{"formula": "interstitial Ag atom in Si-rich hydrogenated amorphous silicon nitride (a-SiN:H) containing 13 at.% H", "case": "q = +2, midgap Fermi level, mean over the most stable site in each supercell", "xc": "r2SCAN", "remark": "not checked against measurements; the glass is a bond-switching model; charge or spin leaves the guest in some cells", "E_sol vs. bulk Ag [eV]": 3.55, "E_sol (ref. free Ag atom) [eV]": 0.67}